DFT results

PET-OMat-S (machine-learned potential) predicts that BaSrZnN2 (barium strontium zinc nitride) [I4mm] (remark: without LO-TO splitting) has a highest-frequency Γ mode without LO–TO splitting of 648 cm⁻¹.